| formula | space group | case | method | remark | result |
|---|---|---|---|---|---|
| (11-20) Pd2AsTe surface | P-6m2 | 6.0-Å-thick slab | DFT (r2SCAN) | - | computed energy band gap 0.00 eV |
| Mn3Si2Te6 | P-31c | neutral V_Te defect, 44-atom host supercell, chemical potentials taken from the elemental phases | hybrid DFT (HSE06) | not the ground state; doubtful: it includes the strain energy of another functional's geometry | formation energy E_f 1.85 eV |
| IrRh | R-3m | Cu substituting for Ir, 1 in 16 | DFT (LDA) | - | density of states N(E) averaged over approximately EF ± 0.4 eV 1.142 states/eV per atom |
| (100) LaYBC2 surface | I4mm | 9.4-Å-thick slab | hybrid DFT (HSE06) | - | computed energy band gap 0.00 eV |